DFT results

rev-vdW-DF2//r²SCAN+rVV10 predicts that SiH2(NEt2)2 adsorbed on α-cristobalite SiO2(101) with 4.9 F per nm² (coverage 0.61 per nm², intact) (remark: not checked against measurements) has a binding energy to the surface (negative if bound) of -0.51 eV.
RPBE-D3//r²SCAN+rVV10 predicts that InMe3 adsorbed on fluorinated MgO(111), with 13.1 bridging F per nm² (coverage 1.09 per nm², intact) (remark: not checked against measurements) has a binding energy to the surface (negative if bound) of -0.55 eV.